Calculated properties

SCAN gives the Hg-Bi compound HgBi$_3$ [Pm$\bar{3}$m] a theoretical band gap E$_g$ of 0.00 eV. r²SCAN predicts that the potassium gold thallium iodide K$_2$AuTlI$_6$ [P4/mmm] (remark: doubtful: it includes the strain energy of another functional's geometry) has an E$_f$ of -0.91 eV atom⁻¹. PBEsol predicts that the Ta-Fe compound Ta$_7$Fe$_6$ [R$\bar{3}$m] has a total magnetic moment per atom of 0.51 μ_B/atom. PBE gives cubic Li$_3$Bi a cell volume per atom of 19.1 Å^3/atom.